Crystal, Space group, Case, Functional, Remark, Result
SrCaMg2Co2Ga4, No. 123, -, PBEsol, -, density of states within about 0.4 eV of the Fermi level 0.595 states/eV per atom; spin polarisation near the Fermi level 1.38 %; largest spin moment on one atom 0.183 μB
InB3N4(11-20) slab, No. 156, 4.1 Å thin film, HSE06, -, calculated smallest direct gap 1.416 eV
NiAgS4, No. 13, "neutral S_Ni center, 24-atom supercell, elemental reference states", PBEsol, -, formation energy 1.63 eV
MgV2Se4(010) slab, No. 12, 8.5 Å thin film, LDA, -, work function 4.95 eV
Sc3In3Ga2N8, No. 12, "neutral v_In center (site 1 of 2), 48-atom supercell, elemental reference states", MACE-MPA-0 (machine-learned potential), -, formation energy 0.76 eV
NpB2C, No. 166, "neutral v_C center, supercell of 24 atoms", r2SCAN, -, density of states within about 0.4 eV of the Fermi level 0.522 states/eV per atom; spin polarisation near the Fermi level 56.86 %; net spin moment of the cell 19.18 μB; largest spin moment on one atom 3.339 μB
InGaBP3, No. 44, "neutral In_i center, supercell of 30 atoms", r2SCAN, -, largest shift of a host atom 2.484 Å
PdAg5(100) slab, No. 65, 8.1 Å thin film, vdW-DF2, doubtful: it includes the strain energy of another functional's geometry, surface energy 0.63 J/m2
WPt2Ge3, No. 26, -, HSE06, -, density of states within about 0.4 eV of the Fermi level 0.172 states/eV per atom
Co5BSi2(101) slab, No. 140, 9.6 Å thin film, r2SCAN, -, work function 4.60 eV
PtTa2Se6, No. 12, "isolated sheet, 1 monolayer", r2SCAN+rVV10, -, formation energy -0.70 eV/atom
TiCo4Cu, No. 216, "Zn_Cu center, substituted fraction x = 1/4", r2SCAN, doubtful, density of states within about 0.4 eV of the Fermi level 0.888 states/eV per atom; spin polarisation near the Fermi level -53.26 %; net spin moment of the cell 20.85 μB; largest spin moment on one atom 1.612 μB
MnPt2Ni9(0001) slab, No. 164, 6.2 Å thin film, PBEsol, -, density of states within about 0.2 eV of the Fermi level 1.476 states/eV per atom; largest spin moment on one atom 3.402 μB
BaPtBiO6, No. 149, "F_O center, substituted fraction x = 1/18", r2SCAN, -, lattice constant a 5.478 Å; lattice constant c 5.758 Å; mean distance from the doped site to its 2 nearest neighbours 2.218 Å; change in volume per atom 0.532 %
In5GaAs2Sb4, No. 6, "neutral As_Sb center (site 1 of 4), 24-atom supercell, elemental reference states", PET-MAD-S 1.6 (machine-learned potential), -, formation energy -0.20 eV
V2OF4, C2/c, -, HISS, doubtful, hole mass (harmonic mean over directions) 4.955 m_e
CaSn2, R-3m, "(11-20) surface, 8.8 Å film", PBEsol, -, work function 3.81 eV
ordered Hf0.2Zr0.8Se2, No. 12, "neutral v_Se center (site 1 of 5), supercell of 30 atoms", r2SCAN+D3(BJ)-ATM, "doubtful: the moment doesn't fit the electron count, so bands are partly filled on this k-mesh", net spin moment of the cell 0.642 μB; largest spin moment on one atom 0.078 μB
AuAlS2, P42/m, "(101) surface, 16.7 Å film", mTASK, -, ionization potential 6.55 eV
cesium aluminum chloride(100) slab, No. 62, 11.6 Å thin film, HISS, -, ionization potential 8.79 eV
BaAu3Ge, No. 107, -, HSE06, -, calculated band gap 0.00 eV
NaLi2InF6, No. 146, "Mg_Li center (site 1 of 2), substituted fraction x = 1/8", r2SCAN+rVV10, -, substitution energy 0.41 eV
Rb2TlBr3, Immm, "(001) surface, 7.2 Å film", r2SCAN, -, surface energy 0.23 J/m2
Ni5Pd3Cu4Sn4, Pmmm, -, r2SCAN, -, density of states within about 0.4 eV of the Fermi level 0.516 states/eV per atom; energy of mixing from Pd2CuSn and Ni2CuSn in the Pmmm structure 27.46 meV/atom
Ag3Te(100) slab, No. 139, 4.3 Å thin film, HSE06, -, ionization potential 4.31 eV
ordered Ba0.5Ca0.5O(010) slab, No. 62, 7.3 Å thin film, HSE06, -, calculated smallest direct gap 2.544 eV
ordered Hf0.75Ti0.25Au, No. 42, -, PBEsol, -, formation energy -0.47 eV/atom
zinc(II) oxide, No. 156, "neutral v_O center (site 1 of 6), supercell of 36 atoms", r2SCAN, -, mean outward shift of the defect site's first shell of neighbours -0.208 Å; largest shift of a host atom 0.288 Å
Rb2Zn2OS2, No. 12, "neutral v_O center, supercell of 28 atoms", HSE06, -, calculated widest gap near the Fermi level 2.956 eV; calculated gap between filled and empty levels 2.956 eV
Ba2Ca2As2O, No. 139, "Te_As center, substituted fraction x = 1/10", PBEsol, -, substitution energy -0.41 eV
HgSnBi2(110) slab, No. 225, 13.5 Å thin film, MGGAC, -, work function 4.17 eV
alpha2-trititanium aluminide(10-10) slab, -, 19.7 Å thin film, r2SCAN, -, work function 3.36 eV